First-principles data

Compound, Symmetry, Case, Theory, Formation energy [eV]
ZnAlPS, R3m, "neutral Al vacancy, Al-rich", r²SCAN, 5.4
Al3GaFe4, "Pmmm, no. 47", "neutral gallium vacancy defect, Ga-rich growth conditions", r²SCAN, 1.8
Ti5CaO11, "Pnma, no. 62", "neutral oxygen vacancy defect, 4c position, (x, y, z) = (0.42, 0.25, 0.5), oxygen-rich environment", r²SCAN, 4.8
PdRhYCa, "F-43m, no. 216", "neutral rhodium vacancy defect, Rh-rich growth conditions", r²SCAN, 1.3